Computed values

Within scalar-relativistic CCSD(T), the Si + Mo system (two neutral atoms in free space) (lowest electronic state found, relative to the separate atoms) (remark: not checked against measurements) is found to have a V(r = 0.6 Å) of 637.8 eV, a V(r = 0.7 Å) of 391.8 eV, a V(r = 0.8 Å) of 252.0 eV, a V(r = 0.9 Å) of 163.4 eV, a V(r = 1 Å) of 104.8 eV and a V(r = 1.1 Å) of 66.99 eV.

Within harmonic transition-state theory on optB88-vdW//rev-vdW-DF2, the reaction NH2N* → NHN* + H* on N/Ti-terminated TiN(100) (remark: the same calculation in rev-vdW-DF2 missed its lab check on barriers) is found to have a log10(kf/s⁻¹) at 200 °C of 3.1, a log10(kf/s⁻¹) at 300 °C of 4.7, a log10(kf/s⁻¹) at 400 °C of 5.9 and a lg(k_rev/s⁻¹) at 300 °C, site-normalised, unit coverages of 4.9.